Computed values

the reaction CHCCHCHO* + O* → CHCCHCO* + OH* on Rh(100) by rev-vdW-DF2 (remark: not checked against measurements) -> ΔEr (each adsorbed species calculated separately) 0.04 eV
H-covered AlN(0001)-2×2 with N adatoms, reaction B(C2H5)3(g) + H* → B(C2H5)2* + C2H6(g) (exchange with a surface group; the molecule's C atom bonds to the surface group's H atom, and the rest of the molecule stays on the surface) at a surface N adatom, slab area 1.00 nm² per cell by RPBE//r2SCAN+rVV10 (remark: not checked against measurements) -> E_rxn (non-interacting reactants to non-interacting products) -0.69 eV, pre-desorption reaction energy E_rxn (vs. separated reactants) -0.39 eV, desorption energy of the gas-phase product -0.30 eV
bare (0001) surface of α-Al₂O₃, ligand transfer O* + PCl3 → O-PCl2* + Cl*, which hands Cl to a top Al atom (originally bonded to 3 O), 1.37 nm^2 surface supercell by r2SCAN+rVV10 (remark: not checked against measurements; other bonds change too) -> ΔE from the separated reactants to the product -4.76 eV
W(C₆H₆)* → W* + C₆H₆* on the W(110) surface by optB88-vdW//rev-vdW-DF2 (remark: this method puts whole depositions too far uphill; an adsorbate's ring lies on the surface, and has nearly left its metal) -> ΔEr (each adsorbed species calculated separately) -0.10 eV